Simulation summary

Compound; Space group; Case; Method; Remark; Result
amorphous phosphosilicate with a 1:8 phosphorus-to-silicon atom ratio (represented by Si32P4O74); -; one H2 molecule, most stable site in a single supercell, center 2.94 Å from the nearest unperturbed host atom, shortest guest–host distance d(H–O) = 2.75 Å; r2SCAN+rVV10; "not checked against measurements; the glass is a bond-switching model"; "solution energy (from the free gas, negative if bound) -0.14 eV; zero-point correction to the solution energy 0.08 eV"
Ta2N; P-31m; Al on N's site, the lowest of the inequivalent sites; RPBE on r2SCAN geometries; not checked against measurements; solution energy (against bulk Al and N2) 6.47 eV
a-SiCN:H with 21 at.% H (modeled as Si46N32C26H28); -; one H2 molecule, most stable site in a single supercell, center 2.15 Å from the nearest unperturbed host atom, shortest guest–host distance d(H–H) = 2.15 Å; r2SCAN on r2SCAN+rVV10 geometries; "not checked against measurements; the glass is a bond-switching model; for the intact gas, which may also react with the glass"; solution energy (from the free gas, negative if bound) -0.02 eV
ScAl3; #221; Ag_Sc; DFT (r2SCAN); not checked against measurements; solution energy (against bulk Ag and bulk Sc) 3.02 eV
TiC; #225; Ru_C; DFT (r2SCAN); not checked against measurements; solution energy (against bulk Ru and diamond) 6.08 eV
a-HfSiO4; -; one triplet O2 molecule, most stable site in a single supercell, center 2.92 Å from the nearest unperturbed host atom, shortest guest–host distance d(O–O) = 2.89 Å; PBE0-D3(BJ) on r2SCAN+rVV10 geometries; "not checked against measurements; a learned potential made the glass; the search can miss sites where the gas takes an electron or reacts"; solution energy (from the free gas, negative if bound) -0.22 eV
amorphous SiO2; -; one HF molecule, at one cell's lowest site, centred 2.58 Å from the nearest atom of the undisturbed glass, closest contact H to O 1.67 Å; PBE0-D3(BJ) on r2SCAN+rVV10 geometries; "not checked against measurements; a learned potential made the glass"; solution energy (from the free gas, negative if bound) -0.41 eV
AlNi; #221; Ge_Ni; optB86b-vdW on r2SCAN geometries; not checked against measurements; solution energy (against bulk Ge and bulk Ni) 2.36 eV
CoSi2; #225; Au_Co; DFT (r2SCAN); not checked against measurements; solution energy (against bulk Au and bulk Co) 1.80 eV
Ti2N; #136; F bound to the Ti vacancy, F with 5 Ti and 2 N neighbors, including Ti vacancy formation, chemical potentials from gaseous F2 for F and the pure element for Ti; DFT (r2SCAN); not checked against measurements; "solution energy (without zero-point energy) -0.34 eV; solution energy (with zero-point energy) -0.32 eV"
an extra Zn atom in amorphous Ti42C17N41; -; relaxed from the largest voids, mean over sites; PBEsol on r2SCAN geometries; "not checked against measurements; a learned potential made the glass"; solution energy (against bulk Zn) 0.29 eV
Al2Pt; #225; F bound to the Pt vacancy, vacancy creation plus F insertion beside 2 Al, HF dissociating to supply F and give off H2, removed Pt at the pure element's chemical potential; PBEsol on rescaled r2SCAN geometries; not checked against measurements; "solution energy (without zero-point energy) 2.58 eV; solution energy (with zero-point energy from r2SCAN) 2.51 eV"
NiSi; #62; Fe_Ni, chemical-potential range limited by precipitation of the pure elements or by vacancies forming spontaneously, without other compounds as competing phases; DFT (r2SCAN); not checked against measurements; "solution energy (Ni-rich, Fe from bulk Fe) 0.55 eV; solution energy (Si-rich, Fe from bulk Fe) -0.40 eV"
amorphous SiO_x network with stoichiometry x = 1.75 (represented by Si40O70); -; one H2O molecule, most stable site in a single supercell, center 2.82 Å from the nearest unperturbed host atom, shortest guest–host distance d(H–O) = 2.11 Å; r2SCAN+rVV10; "not checked against measurements; the glass is a bond-switching model"; "solution energy (from the free gas, negative if bound) -0.63 eV; zero-point correction to the solution energy 0.08 eV"
a-HfO2; -; one H2 molecule, most stable site in a single supercell, center 1.44 Å from the nearest unperturbed host atom, shortest guest–host distance d(H–O) = 1.88 Å; PBE0-D3(BJ) on r2SCAN+rVV10 geometries; "not checked against measurements; a learned potential made the glass; bonds of the glass change; for the intact gas, which may also react with the glass"; solution energy (from the free gas, negative if bound) 0.36 eV
ZrN; #225; Mo_Zr, chemical-potential range limited by precipitation of the pure elements or by vacancies forming spontaneously, without other compounds as competing phases; RPBE on r2SCAN geometries; not checked against measurements; "solution energy (Zr-rich, Mo from bulk Mo) 2.61 eV; solution energy (N-rich, Mo from bulk Mo) 0.64 eV"